[PBEsol] TaSbS8 (space group P422) (remark: doubtful): average DOS within approximately ±0.2 eV of the Fermi level = 0.047 states/eV per atom
[HSE06] CdF2, freestanding sheet, +2% biaxial strain in its plane: CBM depth below vacuum = 4.3 eV
[PBE0@PBE] BiSbSe3, freestanding sheet, +2.4% biaxial strain in its plane: CBM depth below vacuum = 4.8 eV
[r²SCAN] In3P2As (space group Imm2): polycrystalline longitudinal elastic wave velocity vl = 4.641 km/s, polycrystalline transverse sound velocity = 2.558 km/s, θD from the mean sound velocity = 284.3 K
[r2SCAN+rVV10] ordered HfRuAs0.5P0.5 (space group P-6): average DOS within approximately ±0.4 eV of the Fermi level = 0.427 states/eV per atom
[MACE-MPA-0 (machine-learned potential)] Nb2CO2, freestanding sheet, +2% biaxial strain in its plane: E_strain = 12.65 meV/atom, average in-plane stress (tensile positive) = 5.670 N/m
[GW (G0W0 from PBE)] ordered InAs0.5P0.5 (space group P-4m2): calculated minimum direct energy gap = 0.596 eV
[r²SCAN] ordered Hf0.5Zr0.5Si (space group P2_1/c): average DOS within approximately ±0.4 eV of the Fermi level = 0.261 states/eV per atom